{"formula": "orthorhombic SrY₅Ag₆", "sg": "Cmmm, no. 65", "xc": "r2SCAN", "intraband plasma frequency [eV]": 4.24, "root-mean-square Fermi velocity [×10⁵ m/s]": 5.32, "electrical resistivity times electron MFP [×10⁻¹⁶ Ω m²]": 15.2, "smallest principal plasma frequency [eV]": 4.08, "maximum plasma frequency [eV]": 4.40, "electrical resistivity times electron mean free path (ρ·λ) for transport along the best axis [×10⁻¹⁶ Ω m²]": 14.2}
{"formula": "tetragonal Zr₄CuGa", "sg": "P4/mcc, no. 124", "xc": "r2SCAN", "intraband plasma frequency [eV]": 2.92, "root-mean-square Fermi velocity [×10⁵ m/s]": 2.59, "electrical resistivity times electron MFP [×10⁻¹⁶ Ω m²]": 16.8, "smallest principal plasma frequency [eV]": 2.49, "maximum plasma frequency [eV]": 3.63, "electrical resistivity times electron mean free path (ρ·λ) for transport along the best axis [×10⁻¹⁶ Ω m²]": 11.7}
{"formula": "Y6AsTe3Se2", "sg": "C2/m", "xc": "r²SCAN+rVV10", "intraband plasma frequency [eV]": 3.12, "root-mean-square Fermi velocity [×10⁵ m/s]": 5.19, "electrical resistivity times electron MFP [×10⁻¹⁶ Ω m²]": 28.1, "smallest principal plasma frequency [eV]": 2.20, "maximum plasma frequency [eV]": 3.53, "electrical resistivity times electron mean free path (ρ·λ) for transport along the best axis [×10⁻¹⁶ Ω m²]": 22.5}
{"formula": "PtInS", "sg": "Pmn21", "xc": "r2SCAN", "intraband plasma frequency [eV]": 2.11, "root-mean-square Fermi velocity [×10⁵ m/s]": 3.73, "electrical resistivity times electron MFP [×10⁻¹⁶ Ω m²]": 43.0, "smallest principal plasma frequency [eV]": 1.72, "maximum plasma frequency [eV]": 2.59, "electrical resistivity times electron mean free path (ρ·λ) for transport along the best axis [×10⁻¹⁶ Ω m²]": 30.0}